First-principles data

compound & symmetry & case & functional & result \\
\hline
NbFeIrAl & F-43m & (110) surface, 8.6 Å film & hybrid DFT (HSE06) & density of states within about 0.2 eV of the Fermi level 0.261 states/eV per atom; spin polarisation near the Fermi level 25.35 %; largest spin moment on one atom 2.871 μB \\
Zr$_{6}$Al$_{2}$P & #189 & - & MS-B86bl & density of states within about 0.2 eV of the Fermi level 0.981 states/eV per atom \\